{"compound": "Hf3TaSe7Te", "space_group": "P3m1, no. 156", "system": "neutral Se-site vacancy (VSe) (site 7 of 7), 36-atom supercell", "method": "PBE+D3(BJ)", "avg. 1NN radial relaxation around the defect (+ outward, − inward) [Å]": 0.269, "maximum atomic displacement in the host lattice [Å]": 0.290}
{"compound": "Al3PAs2", "space_group": "Cc, no. 9", "system": "neutral As-site vacancy (VAs) (site 1 of 2), 36-atom supercell", "method": "PBEsol", "avg. 1NN radial relaxation around the defect (+ outward, − inward) [Å]": -0.233, "maximum atomic displacement in the host lattice [Å]": 0.569}
{"compound": "Li3Ag", "space_group": "Fm-3m, no. 225", "system": "neutral Ag-site vacancy (VAg), 32-atom supercell", "method": "PBEsol", "avg. 1NN radial relaxation around the defect (+ outward, − inward) [Å]": -0.052, "maximum atomic displacement in the host lattice [Å]": 0.189}
{"compound": "RuAl2", "space_group": "P4/mmm, no. 123", "system": "neutral Ru-site vacancy (VRu), 24-atom supercell", "method": "PBEsol", "avg. 1NN radial relaxation around the defect (+ outward, − inward) [Å]": -0.009, "maximum atomic displacement in the host lattice [Å]": 0.091}
{"compound": "W3MoS8", "space_group": "Pmm2, no. 25", "system": "neutral Mo antisite on the S site (MoS) (site 2 of 4), 24-atom supercell", "method": "r2SCAN+rVV10", "avg. 1NN radial relaxation around the defect (+ outward, − inward) [Å]": -0.040, "maximum atomic displacement in the host lattice [Å]": 0.057}
{"compound": "YSeH", "space_group": "P-6m2", "system": "neutral Se vacancy, 24-atom cell", "method": "PBEsol", "avg. 1NN radial relaxation around the defect (+ outward, − inward) [Å]": -0.042, "maximum atomic displacement in the host lattice [Å]": 0.100}
{"compound": "ScNi2Si2", "space_group": "I4/mmm, no. 139", "system": "neutral Sc-site vacancy (VSc), 25-atom supercell", "method": "PBE", "avg. 1NN radial relaxation around the defect (+ outward, − inward) [Å]": 0.000, "maximum atomic displacement in the host lattice [Å]": 0.052}
{"compound": "In2GaAlSb4", "space_group": "Pmm2, no. 25", "system": "neutral Sb-site vacancy (VSb) (next to 2 Al and 2 In), 32-atom supercell", "method": "PBE", "avg. 1NN radial relaxation around the defect (+ outward, − inward) [Å]": -0.085, "maximum atomic displacement in the host lattice [Å]": 0.706}
{"compound": "TiHfNbC3", "space_group": "P3m1", "system": "neutral Nb-on-Hf antisite, 24-atom cell", "method": "PBEsol", "avg. 1NN radial relaxation around the defect (+ outward, − inward) [Å]": -0.030, "maximum atomic displacement in the host lattice [Å]": 0.034}
{"compound": "Cd3SSeTe", "space_group": "P3m1", "system": "neutral Te-on-Se antisite (site 2 of 2), 36-atom cell", "method": "PBE", "avg. 1NN radial relaxation around the defect (+ outward, − inward) [Å]": 0.132, "maximum atomic displacement in the host lattice [Å]": 0.135}
{"compound": "NaSbSeTe", "space_group": "Pmn21, no. 31", "system": "neutral Na-site vacancy (VNa), 32-atom supercell", "method": "PBE+D3(BJ)", "avg. 1NN radial relaxation around the defect (+ outward, − inward) [Å]": 0.006, "maximum atomic displacement in the host lattice [Å]": 0.086}
{"compound": "AgCu7O4", "space_group": "R-3m, no. 166", "system": "neutral Cu-site vacancy (VCu) (site 3 of 3), 24-atom supercell", "method": "r²SCAN", "avg. 1NN radial relaxation around the defect (+ outward, − inward) [Å]": -0.112, "maximum atomic displacement in the host lattice [Å]": 0.206}